HSE06 on r²SCAN geometries run on amorphous In-Ga oxide (In:Ga = 1:5), O atom (bonded to 3 Ga; 3.07 Å from the defect) at an O vacancy holding one H (charge -1; as H on metal; the missing O was bonded to 3 Ga; nearest metals Ga at 1.6 Å, Ga at 1.8 Å, Ga at 2.5 Å, Ga at 3.4 Å and Ga at 3.6 Å) (remark: such values missed their lab check; a learned potential made the glass; metals trap two of the electrons, and in HSE06 such forms are almost never as stable as charge +1) finished: C_Q(¹⁷O) = 5.22 MHz
LAK on r²SCAN geometries run on amorphous In-Zn mixed oxide with a molar In-to-Zn ratio of 5:1, O atom (bonded to 4 In; 3.78 Å from the defect) at interstitial H (charge -1; as a hydroxyl; nearest metals In at 2.4 Å, In at 2.7 Å, In at 2.8 Å, In at 2.8 Å and Zn at 3.2 Å) (remark: such values missed their lab check; a learned potential made the glass; it may ionize in a larger cell; metals trap two of the electrons, and in HSE06 such forms are almost never as stable as charge +1; includes a lasting rearrangement of the glass) finished: C_Q(¹⁷O) = 1.91 MHz
r2SCAN run on amorphous In-Zn oxide (In:Zn = 1:2), O atom (bonded to 2 In and 2 Zn; 2.81 Å from the defect) at an O vacancy with one H 3.9 Å away (charge -1; as H on metal; the missing O was bonded to 1 In and 3 Zn; the metals nearest to the vacant site are In at 1.7 Å, Zn at 1.8 Å, In at 2.4 Å, In at 2.5 Å and Zn at 3.2 Å) (remark: such values missed their lab check; a learned potential made the glass; it may ionize in a larger cell; metals trap two of the electrons, and in HSE06 such forms are almost never as stable as charge +1; includes a lasting rearrangement of the glass) finished: C_Q(¹⁷O) = 3.41 MHz, quadrupolar asymmetry parameter ηQ = 0.60
r2SCAN run on low-density amorphous InGaZnO4 (5.53 g/cm³), O atom (bonded to 1 In, 1 Ga and 1 Zn; to 1 In, 1 Ga and 2 Zn without the defect; 3.26 Å from the defect) at an O vacancy (charge +2; the missing O was bonded to 1 In, 1 Ga and 2 Zn; nearest metals Zn at 1.5 Å, Ga at 2.3 Å, In at 2.4 Å, Ga at 3.2 Å and Zn at 3.3 Å) (remark: such values missed their lab check; a learned potential made the glass) finished: C_Q(¹⁷O) = 5.23 MHz, quadrupolar asymmetry parameter ηQ = 0.17
r2SCAN run on amorphous In-Ga mixed oxide with a molar In-to-Ga ratio of 3:1, O atom (bonded to 3 In and 1 Ga; to 4 In without the defect; 3.07 Å from the defect) at interstitial H (charge -1; as a hydroxyl; nearest metals In at 2.5 Å, In at 2.5 Å, In at 2.6 Å, In at 2.8 Å and In at 3.2 Å) (remark: such values missed their lab check; a learned potential made the glass; metals trap two of the electrons, and in HSE06 such forms are almost never as stable as charge +1; includes a lasting rearrangement of the glass) finished: C_Q(¹⁷O) = -3.19 MHz, quadrupolar asymmetry parameter ηQ = 0.12
LAK on r²SCAN geometries run on amorphous Ga-Zn mixed oxide with a molar Ga-to-Zn ratio of 1:2, O atom (bonded to 4 Zn; 3.72 Å from the defect) at an O vacancy with one H 3.9 Å away (charge -1; as H on metal; the missing O was bonded to 1 Ga and 3 Zn; the metals nearest to the vacant site are Zn at 1.5 Å, Zn at 1.6 Å, Zn at 1.8 Å, Zn at 2.0 Å and Zn at 3.3 Å) (remark: such values missed their lab check; a learned potential made the glass; metals trap two of the electrons, and in HSE06 such forms are almost never as stable as charge +1) finished: C_Q(¹⁷O) = -2.32 MHz
LAK on r²SCAN geometries run on amorphous In-Ga-Zn-O (In:Ga:Zn = 10:1:1), O atom (bonded to 3 In; 2.53 Å from the defect) at interstitial H (charge -1; as H on metal; nearest metals In at 1.7 Å, In at 2.0 Å, In at 3.1 Å, In at 3.5 Å and Ga at 3.7 Å) (remark: such values missed their lab check; a learned potential made the glass; usually not the lowest form at this charge) finished: C_Q(¹⁷O) = 3.34 MHz
LAK on r²SCAN geometries run on amorphous In-Ga mixed oxide with a molar In-to-Ga ratio of 2:1, O atom (bonded to 2 In and 1 Ga; 2.58 Å from the defect) at interstitial H (charge +1; as a hydroxyl; nearest metals In at 2.5 Å, In at 2.6 Å, In at 2.7 Å, In at 2.7 Å and Ga at 3.2 Å) (remark: such values missed their lab check; a learned potential made the glass) finished: C_Q(¹⁷O) = 4.13 MHz
LAK on r²SCAN geometries run on amorphous In-Ga-Zn-O (In:Ga:Zn = 1:4:1), O atom (bonded to 1 In and 2 Ga at 1.92 to 2.20 Å), defect-free, melt-quenched sample 4 (remark: such values missed their lab check; a learned potential made the glass) finished: C_Q(¹⁷O) = 3.10 MHz
HSE06 on r²SCAN geometries run on amorphous In-Zn mixed oxide with a molar In-to-Zn ratio of 2:1, O atom (bonded to 4 In; 3.24 Å from the defect) at interstitial H (charge -1; as a hydroxyl; nearest metals In at 2.5 Å, Zn at 2.5 Å, In at 2.6 Å, In at 2.7 Å and In at 3.0 Å) (remark: such values missed their lab check; a learned potential made the glass; it may ionize in a larger cell; metals trap two of the electrons, and in HSE06 such forms are almost never as stable as charge +1) finished: C_Q(¹⁷O) = -1.63 MHz
LAK on r²SCAN geometries run on amorphous In-Ga-Zn oxide (In:Ga:Zn = 1:1:4), O atom (bonded to 4 Zn; 3.45 Å from the defect) at an O vacancy (charge 0; the missing O was bonded to 1 Ga and 2 Zn; nearest metals Ga at 1.5 Å, Zn at 1.7 Å, Zn at 2.2 Å, Zn at 3.1 Å and Zn at 3.2 Å) (remark: such values missed their lab check; a learned potential made the glass; the sign means little, as η is near 1) finished: C_Q(¹⁷O) = -1.30 MHz
LAK on r²SCAN geometries run on amorphous Ga-Zn mixed oxide with a molar Ga-to-Zn ratio of 1:1, O atom (bonded to 2 Ga and 1 Zn; 2.93 Å from the defect) at an O vacancy (charge 0; the missing O was bonded to 2 Ga and 1 Zn; nearest metals Ga at 1.5 Å, Ga at 1.7 Å, Zn at 2.5 Å, Ga at 3.5 Å and Ga at 3.8 Å) (remark: such values missed their lab check; a learned potential made the glass) finished: C_Q(¹⁷O) = 4.45 MHz
LAK on r²SCAN geometries run on amorphous In-Zn mixed oxide with a molar In-to-Zn ratio of 1:5, O atom (bonded to 4 Zn; 2.93 Å from the defect) at an O vacancy holding one H (charge +1; as H on metal; the missing O was bonded to 2 In and 2 Zn; nearest metals Zn at 1.9 Å, In at 2.2 Å, In at 2.4 Å, Zn at 2.7 Å and Zn at 3.6 Å) (remark: such values missed their lab check; a learned potential made the glass) finished: C_Q(¹⁷O) = 1.68 MHz
r2SCAN run on amorphous In-Ga-Zn-O (In:Ga:Zn = 1:3:2), O atom (bonded to 2 In and 2 Ga; 3.35 Å from the defect) at an O vacancy (charge +2; the missing O was bonded to 2 Ga and 1 Zn; nearest metals Ga at 1.9 Å, Zn at 2.1 Å, Ga at 2.6 Å, Ga at 3.2 Å and Zn at 3.3 Å) (remark: such values missed their lab check; a learned potential made the glass) finished: C_Q(¹⁷O) = 3.43 MHz, quadrupolar asymmetry parameter ηQ = 0.23
r2SCAN run on amorphous In-Ga-Zn-O (In:Ga:Zn = 1:1:2), O atom (bonded to 1 Ga and 2 Zn; 3.96 Å from the defect) at an O vacancy holding one H (charge -1; as H on metal; the missing O was bonded to 1 In, 1 Ga and 2 Zn; nearest metals In at 1.7 Å, Zn at 2.1 Å, Zn at 2.2 Å, Ga at 2.6 Å and Ga at 3.5 Å) (remark: such values missed their lab check; a learned potential made the glass; metals trap two of the electrons, and in HSE06 such forms are almost never as stable as charge +1) finished: C_Q(¹⁷O) = 5.13 MHz, quadrupolar asymmetry parameter ηQ = 0.28
r2SCAN run on amorphous Ga-Zn oxide (Ga:Zn = 5:1), O atom (bonded to 3 Ga; 3.60 Å from the defect) at an O vacancy with one H 2.1 Å away (charge -1; as H on metal; the missing O was bonded to 3 Ga; the metals nearest to the vacant site are Ga at 1.5 Å, Ga at 1.6 Å, Ga at 2.1 Å, Ga at 3.2 Å and Zn at 3.3 Å) (remark: such values missed their lab check; a learned potential made the glass; metals trap two of the electrons) finished: C_Q(¹⁷O) = 5.55 MHz, quadrupolar asymmetry parameter ηQ = 0.29
HSE06 on r²SCAN geometries run on amorphous In-Ga-Zn-O (In:Ga:Zn = 2:1:3), O atom (bonded to 3 In and 1 Zn; 2.77 Å from the defect) at an O vacancy (charge 0; the missing O was bonded to 2 In and 2 Zn; nearest metals Zn at 1.4 Å, In at 1.8 Å, Zn at 1.9 Å, In at 2.5 Å and In at 3.5 Å) (remark: such values missed their lab check; a learned potential made the glass) finished: C_Q(¹⁷O) = 3.21 MHz
HSE06 on r²SCAN geometries run on amorphous In-Ga mixed oxide with a molar In-to-Ga ratio of 1:2, O atom (bonded to 1 In and 2 Ga; 3.88 Å from the defect) (the lower in coupling of 2 such) at an O vacancy holding two H (charge +2; as one H on metal and a hydroxyl; the missing O was bonded to 2 Ga; nearest metals Ga at 1.8 Å, Ga at 2.0 Å, Ga at 2.7 Å, In at 3.3 Å and In at 3.5 Å) (remark: such values missed their lab check; a learned potential made the glass) finished: C_Q(¹⁷O) = 5.28 MHz
LAK on r²SCAN geometries run on amorphous In-Ga-Zn-O (In:Ga:Zn = 2:1:1), O atom (bonded to 3 In and 1 Zn at 2.07 to 2.20 Å), defect-free, melt-quenched sample 8 (remark: such values missed their lab check; a learned potential made the glass) finished: C_Q(¹⁷O) = -1.69 MHz
r²SCAN with semicore states run on a-Ga2O3, O atom (bonded to 3 Ga at 1.87 to 2.07 Å), defect-free, melt-quenched sample 7 (remark: such values missed their lab check; a learned potential made the glass; the sign means little, as η is near 1) finished: C_Q(¹⁷O) = -4.72 MHz
LAK on r²SCAN geometries run on amorphous In-Ga-Zn-O (In:Ga:Zn = 2:1:2), O atom (bonded to 1 In and 2 Zn at 1.93 to 2.10 Å), defect-free, melt-quenched sample 7 (remark: such values missed their lab check; a learned potential made the glass) finished: C_Q(¹⁷O) = -1.38 MHz
LAK on r²SCAN geometries run on amorphous In-Ga-Zn-O (In:Ga:Zn = 1:3:6), O atom (bonded to 2 Ga and 1 Zn at 1.85 to 1.94 Å), defect-free, melt-quenched sample 5 (remark: such values missed their lab check; a learned potential made the glass) finished: C_Q(¹⁷O) = -3.64 MHz
r2SCAN run on amorphous In-Ga-Zn-O (In:Ga:Zn = 4:1:1), O atom (bonded to 2 In and 1 Ga; 2.96 Å from the defect) at an O vacancy holding one H (charge -1; as H on metal; the missing O was bonded to 3 In and 1 Zn; nearest metals In at 1.9 Å, Zn at 2.2 Å, In at 2.3 Å, In at 2.5 Å and Ga at 3.2 Å) (remark: such values missed their lab check; a learned potential made the glass; it may ionize in a larger cell; metals trap two of the electrons, and in HSE06 such forms are almost never as stable as charge +1) finished: C_Q(¹⁷O) = 5.01 MHz, quadrupolar asymmetry parameter ηQ = 0.31
r²SCAN with semicore states run on amorphous In-Ga-Zn oxide (In:Ga:Zn = 2:3:1), O atom (bonded to 1 In and 2 Ga at 1.83 to 2.11 Å), defect-free, quenched sample 4 (remark: such values missed their lab check; a learned potential made the glass) finished: C_Q(¹⁷O) = 6.57 MHz